r2SCAN+SOC predicts that a neutral Pt vacancy in LaPt2Al3 (space group P6/mmm) (36-atom cell, from the pure elements) has an E_form of 2.22 eV.

MACE-MPA-0 (machine-learned potential) predicts that a neutral missing nickel atom in Al3 Hf2 Ni1 (space group P6_3/mmc) (36 atoms per supercell, pure elements as reference) has an E_form of 2.39 eV.

BEEF-vdW predicts that a neutral Zn-on-Fe antisite (site 2 of 3) in Fe3ZnAl4 (space group P4/mmm) (32-atom cell, from the pure elements) (remark: doubtful: it includes the strain energy of another functional's geometry) has an E_form of 0.22 eV.

HSE predicts that neutral antisite aluminum on the phosphorus sublattice (site 4 of 6) in Al1 B2 P3 (space group P3m1) (36 atoms per supercell, pure elements as reference) (remark: doubtful: it includes the strain energy of another functional's geometry) has an E_form of 2.52 eV.

LDA gives a neutral As vacancy (site 3 of 3) in Ca2Pd3AuAs4 (space group P-4m2) (40-atom cell, from the pure elements) (remark: doubtful: it includes the strain energy of another functional's geometry) an E_form of 2.44 eV.

GGA-PBEsol predicts that a neutral missing antimony atom in Au1 Ni1 Sb1 (space group F-43m) (24 atoms per supercell, pure elements as reference) has an E_form of 2.70 eV.

r2SCAN+SOC predicts that a neutral missing carbon atom in C2 Nb1 V2 (space group R-3m) (35 atoms per supercell, pure elements as reference) (remark: doubtful: it includes the strain energy of another functional's geometry) has an E_form of 1.67 eV.

GGA-PBEsol gives a neutral native boron interstitial in B2 Ca3 Pt6 Si1 (space group C2/m) (36 atoms per supercell, pure elements as reference) an E_form of 2.15 eV.